PET-MAD-S 1.6 (machine-learned potential) predicts that AlB2-type NbB<sub>2</sub> (+1% uniaxial strain along [11-20]) has an energy difference ΔE with respect to the unstrained lattice of 1.009 meV atom⁻¹ and an applied uniaxial stress (σ > 0 for tension) of 3.519 GPa.
PET-MAD-S 1.6 (machine-learned potential) gives body-centered cubic V (+0.5% biaxial strain in the (001) plane) an energy difference ΔE with respect to the unstrained lattice of 0.359 meV atom⁻¹ and an average in-plane stress (tensile positive) of 0.872 GPa.
GFN1-xTB (tight binding) gives aluminum arsenide (AlAs) (-0.8% biaxial strain in the (110) plane) an energy difference ΔE with respect to the unstrained lattice of 1.026 meV atom⁻¹ and an average in-plane stress (tensile positive) of -0.956 GPa.
GFN1-xTB (tight binding) predicts that alpha-Sn (Fd-3m) (+1% uniaxial strain along [111]) has an energy difference ΔE with respect to the unstrained lattice of 0.851 meV atom⁻¹ and an applied uniaxial stress (σ > 0 for tension) of 0.732 GPa.
LDA gives K2PdBr4 (P4/mmm) (+3% uniaxial strain along [001], other dimensions held) an energy difference ΔE with respect to the unstrained lattice of 2.156 meV atom⁻¹ and an applied uniaxial stress (σ > 0 for tension) of 0.730 GPa.
PET-OMat-S (machine-learned potential) predicts that YNiSb (F-43m) (+3% uniaxial strain along [001], other dimensions held) has an energy difference ΔE with respect to the unstrained lattice of 10.51 meV atom⁻¹ and an applied uniaxial stress (σ > 0 for tension) of 4.974 GPa.
PET-MAD-S 1.6 (machine-learned potential) predicts that titanium molybdenum nitride (TiMoN<sub>2</sub>) (Imm2) (-2.4% biaxial strain in the (001) plane, other dimensions held) has an energy difference ΔE with respect to the unstrained lattice of 24.10 meV atom⁻¹ and an average in-plane stress (tensile positive) of -17.02 GPa.
MACE-MPA-0 (machine-learned potential) gives B32 NaIn (+2.4% biaxial strain in the (001) plane, other dimensions held) an energy difference ΔE with respect to the unstrained lattice of 3.828 meV atom⁻¹ and an average in-plane stress (tensile positive) of 0.925 GPa.
PBEsol predicts that layered α-LiAlO<sub>2</sub> (-4.5% uniaxial strain along [0001], other dimensions held) has an energy difference ΔE with respect to the unstrained lattice of 14.05 meV atom⁻¹ and an applied uniaxial stress (σ > 0 for tension) of -12.70 GPa.
MACE-MPA-0 (machine-learned potential) gives Cd2 S1 Se1 (P-4m2) (-2.4% biaxial strain in the (001) plane) an energy difference ΔE with respect to the unstrained lattice of 3.764 meV atom⁻¹ and an average in-plane stress (tensile positive) of -0.907 GPa.
PET-OMat-S (machine-learned potential) predicts that aluminum antimonide (AlSb) (+3% biaxial strain in the (001) plane) has an energy difference ΔE with respect to the unstrained lattice of 11.76 meV atom⁻¹ and an average in-plane stress (tensile positive) of 2.035 GPa.
EAM (force field) gives Ag (+0.75% biaxial strain in the (001) plane) an energy difference ΔE with respect to the unstrained lattice of 0.520 meV atom⁻¹ and an average in-plane stress (tensile positive) of 0.631 GPa.
PBEsol predicts that rhombohedral LaAlO3 (R-3c) (+1% biaxial strain in the (0001) plane, other dimensions held) has an energy difference ΔE with respect to the unstrained lattice of 3.136 meV atom⁻¹ and an average in-plane stress (tensile positive) of 4.670 GPa.
PBEsol predicts that vacancy-ordered double perovskite Cs<sub>2</sub>SnCl<sub>6</sub> (+1% biaxial strain in the (001) plane, other dimensions held) has an energy difference ΔE with respect to the unstrained lattice of 0.219 meV atom⁻¹ and an average in-plane stress (tensile positive) of 0.233 GPa.
PBE predicts that Mg2Si (Fm-3m) (-1.5% uniaxial strain along [001]) has an energy difference ΔE with respect to the unstrained lattice of 1.667 meV atom⁻¹ and an applied uniaxial stress (σ > 0 for tension) of -1.663 GPa.
PET-OMat-S+D3(BJ) (machine-learned potential) gives Al3 As2 P1 (P3m1) (-2% biaxial strain in the (10-10) plane) an energy difference ΔE with respect to the unstrained lattice of 8.349 meV atom⁻¹ and an average in-plane stress (tensile positive) of -3.099 GPa.
r2SCAN predicts that As2 B1 Ga1 (R3m) (+3% uniaxial strain along [0001], other dimensions held) has an energy difference ΔE with respect to the unstrained lattice of 11.25 meV atom⁻¹ and an applied uniaxial stress (σ > 0 for tension) of 6.461 GPa.
PBE gives face-centered tetragonal In (+1.5% biaxial strain in the (110) plane, other dimensions held) (remark: doubtful) an energy difference ΔE with respect to the unstrained lattice of 4.228 meV atom⁻¹.
r2SCAN gives HP3-SiS<sub>2</sub> (-4.5% biaxial strain in the (001) plane) an energy difference ΔE with respect to the unstrained lattice of 7.526 meV atom⁻¹ and an average in-plane stress (tensile positive) of -1.173 GPa.
Stillinger-Weber (force field) predicts that wurtzite ZnS (P6<sub>3</sub>mc) (+1% biaxial strain in the (0001) plane) has an energy difference ΔE with respect to the unstrained lattice of 1.140 meV atom⁻¹ and an average in-plane stress (tensile positive) of 0.916 GPa.
LDA predicts that cubic perovskite CsCdF3 (Pm-3m) (+2% biaxial strain in the (001) plane, other dimensions held) has an energy difference ΔE with respect to the unstrained lattice of 7.676 meV atom⁻¹ and an average in-plane stress (tensile positive) of 3.446 GPa.
PBE+D3(BJ) gives cristobalite-type BAsO<sub>4</sub> (+0.5% biaxial strain in the (001) plane) an energy difference ΔE with respect to the unstrained lattice of 0.040 meV atom⁻¹ and an average in-plane stress (tensile positive) of 0.320 GPa.
PET-OMAD-S (machine-learned potential) gives wurtzite GaN (P63mc) (-2% uniaxial strain along [0001]) an energy difference ΔE with respect to the unstrained lattice of 4.793 meV atom⁻¹ and an applied uniaxial stress (σ > 0 for tension) of -6.755 GPa.
GFN1-xTB (tight binding) predicts that Ga2AlAs3 (I-4m2) (+0.75% uniaxial strain along [100]) has an energy difference ΔE with respect to the unstrained lattice of 0.301 meV atom⁻¹ and an applied uniaxial stress (σ > 0 for tension) of 0.541 GPa.
PBE gives lithium fluoride (LiF) (+2% uniaxial strain along [001]) an energy difference ΔE with respect to the unstrained lattice of 0.806 meV atom⁻¹ and an applied uniaxial stress (σ > 0 for tension) of 1.488 GPa.
PET-OMat-S (machine-learned potential) predicts that gallium arsenide (GaAs) (+1.5% biaxial strain in the (111) plane) has an energy difference ΔE with respect to the unstrained lattice of 4.655 meV atom⁻¹ and an average in-plane stress (tensile positive) of 1.987 GPa.
PBEsol gives diamond (C) (+1.6% biaxial strain in the (001) plane) an energy difference ΔE with respect to the unstrained lattice of 9.997 meV atom⁻¹ and an average in-plane stress (tensile positive) of 17.69 GPa.
PBEsol predicts that vacancy-ordered double perovskite Cs<sub>2</sub>TiCl<sub>6</sub> (+1.6% biaxial strain in the (001) plane, other dimensions held) has an energy difference ΔE with respect to the unstrained lattice of 0.640 meV atom⁻¹ and an average in-plane stress (tensile positive) of 0.386 GPa.
SevenNet-0 (machine-learned potential) predicts that B1 N1 (F-43m) (-3% uniaxial strain along [110], other dimensions held) has an energy difference ΔE with respect to the unstrained lattice of 12.83 meV atom⁻¹ and an applied uniaxial stress (σ > 0 for tension) of -23.71 GPa.
PET-OMat-S (machine-learned potential) gives CdAs2 (I4122) (-2.4% biaxial strain in the (001) plane, other dimensions held) an energy difference ΔE with respect to the unstrained lattice of 6.546 meV atom⁻¹ and an average in-plane stress (tensile positive) of -1.772 GPa.
PBE predicts that Se1 Te1 Zn2 (P-4m2) (-3.6% biaxial strain in the (001) plane, other dimensions held) has an energy difference ΔE with respect to the unstrained lattice of 25.99 meV atom⁻¹ and an average in-plane stress (tensile positive) of -4.719 GPa.
MACE-MPA-0 (machine-learned potential) predicts that magnesium zinc oxide (MgZnO<sub>2</sub>) (P3m1) (+1.5% biaxial strain in the (0001) plane, other dimensions held) has an energy difference ΔE with respect to the unstrained lattice of 4.916 meV atom⁻¹ and an average in-plane stress (tensile positive) of 4.099 GPa.